{"compound": "Na2PtH4", "space_group": "I4/mmm", "method": "r2SCAN", "formation energy [eV/atom]": -0.36}
{"compound": "rhombohedral Na3PO3S", "space_group": "R3c", "method": "r²SCAN+rVV10", "formation energy [eV/atom]": -2.10}
{"compound": "tetragonal Cs3Ga8Pb", "space_group": "I-4m2", "method": "r2SCAN", "formation energy [eV/atom]": -0.18}
{"compound": "orthorhombic Pb2NbW2O8", "space_group": "Pmmm", "method": "r2SCAN", "formation energy [eV/atom]": -1.87}
{"compound": "tetragonal LaZn2Al2", "space_group": "I4/mmm", "method": "r2SCAN", "formation energy [eV/atom]": -0.51}
{"compound": "rhombohedral LiCuF2", "space_group": "R-3m", "method": "r²SCAN+rVV10", "formation energy [eV/atom]": -2.24}
{"compound": "orthorhombic MoReO5", "space_group": "Amm2", "method": "r2SCAN", "formation energy [eV/atom]": -1.84}
{"compound": "KLi2F3", "space_group": "P-62m", "method": "r²SCAN+rVV10", "formation energy [eV/atom]": -2.99}